Calculated properties

compound	system	method	remark	result
α-cristobalite SiO2(101) with 4.9 single silanols per nm²	reaction O-H* + SiMe(OMe)3 → O-SiMe(OMe)2* + MeOH (first ligand exchange), 1.63 nm² cell	ωB97M-V//r²SCAN+rVV10	r2SCAN+rVV10 missed its lab check on barriers; a higher saddle may lie on the way	activation barrier relative to the adsorbed state 1.32 eV; transition state energy with respect to the isolated reactants 0.23 eV; reverse barrier from the adsorbed products 1.31 eV
otherwise H-terminated Si(111)	reaction PH3(g) → PH2* + H* (dissociative adsorption) at two neighbouring top atoms (bare Si and bare Si), surface cell area 1.15 nm²	RPBE//r²SCAN+rVV10	r2SCAN+rVV10 missed its lab check on barriers	activation barrier relative to the adsorbed state 0.11 eV; transition state energy with respect to the isolated reactants -0.52 eV; reverse reaction barrier 1.63 eV